First-principles data

Formula; System; Method; Remark; Result
the aqueous equilibrium [Zn(C6H5N3)(H2O)5]²⁺ + C6H5N3 ⇌ [Zn(C6H5N3)2(H2O)4]²⁺ + H2O; ligand, in any protonation state: benzotriazole; r2SCAN-D4/SMD//B3LYP-D4 with 12 explicit outer waters; "the same calculation in ωB97M-V/SMD missed its lab check; the method's mean absolute error on like measurements is 2.9 log units; a structure keeps a stray imaginary mode"; log10 K_assoc at T = 25 °C 3.2
amorphous HfO2 on amorphous InGa3Zn2O8; "added N atom (bonded to 1 Ga at 1.87 Å and 2 Hf at 1.98 to 2.06 Å; 0.8 Å into the amorphous HfO2 from the interface) at an O vacancy with 2 N in place of 2 O beside it (charge 0; 0.2 Å into the amorphous InGa3Zn2O8 from the interface) in a stack"; HSE06 ΔSCF; "atoms' shifts narrowly missed their lab check; one small model of the interface; includes a wider rearrangement of the stack; atoms move off their sites"; core-level N 1s binding energy (on a scale that puts the mean O 1s line of the amorphous HfO2 at 531 eV, calibrated to one measured line of each element) 396.58 eV
reaction WO2Cl2* + Si* → WO2Cl* + SiCl* on Si-terminated tetragonal WSi2(112) precovered with 12.9 O per nm²; in-plane cell area 1.24 nm²; harmonic transition-state theory on optB88-vdW//rev-vdW-DF2; "the same calculation in rev-vdW-DF2 missed its lab check on clean surfaces' barriers; the surface itself rearranges; an adsorbed state may be short-lived; it may split as it lands; the layer rearranges into a higher form than its reference, and a lower one may exist; the barrier may be far too high, as the path may not begin at the reactant's lowest pose; may include a further rebuilding of the surface; only an estimate, as no saddle converged"; "common logarithm of the rate constant of the forward reaction in s⁻¹ per site, at 200 °C and unit coverages -31.3; common logarithm of the rate constant of the forward reaction in s⁻¹ per site, at 300 °C and unit coverages -23.8; common logarithm of the rate constant of the forward reaction in s⁻¹ per site, at 400 °C and unit coverages -18.6"
Ta–O bond cleavage in TaO(OH)₂-OTaO(OH)₂ (a cluster model of Ta₂O₅) by H₂PO₄⁻ in aqueous solution; 3 additional explicit H₂O, etchant at 1 mol L⁻¹, path starting with binding of the new group at the metal center; LC-ωPBE-D3(BJ)/SMD//B3LYP-D4; "this method missed its lab check; the metal has fewer neighbors than in many solids, so may react far more easily than its film; the metal may hold too few waters; ωB97M-V's barriers on metals are below measured ones; forms with a further bridge, which can be much lower, were left out"; "Gibbs free energy barrier at 25 °C (largest rise from the reactants or any preceding minimum, including off-path minima) 58.3 kJ/mol; common logarithm of the transition-state theory (TST) rate per bond per second in 1 molar etchant at 25 °C 2.6"